First-principles data

| Formula | Case | Method | Remark | Result |
|---|---|---|---|---|
| F/H-terminated GaN(10$\bar{1}$0) (one F per surface Ga, one H per surface N) | etch step *GaF + *NH + HF(g) + H2O(g) → *GaF-F + *NH-H + H2O(g) (HF splitting its H-F bond over GaF and NH, with H2O as the proton's relay), 0.99 nm² surface cell | r2SCAN+rVV10 | not checked against measurements; a higher saddle may lie on the way; the saddle covers only a later part of the step; the saddle covers only part of the step | reverse barrier (from the adsorbed products) 0.37 eV |
| unsupported (001) nanosheet of 6 cation layers taken from the Pbcn polymorph of TiO$_{2}$ (isostructural with α-PbO$_{2}$) | orientation referred to a 4.5 Å × 5.5 Å × 4.9 Å cell, 2×1 periodic cell, after adsorption of 2 HF per 50 Å² on each face | r2SCAN+rVV10 | not checked against measurements | change from the bulk in the spacing between cation layers 1 and 2 (counted from the surface, mean of both faces) 0.2 %; change from the bulk in the spacing between cation layers 2 and 3 (counted from the surface, mean of both faces) 0.9 %; change from the bulk in the spacing between cation layers 3 and 4 (counted from the surface, mean of both faces) -0.7 % |